Simulation summary

| Crystal | Symmetry | Method | Result |
|---|---|---|---|
| IrAsSe | P2$_1$3 | r2SCANh | energy of formation -0.7 eV per atom |
| AlGa$_{14}$CuO$_{24}$ | P1 | HSE06 | calculated band gap 2.6 eV |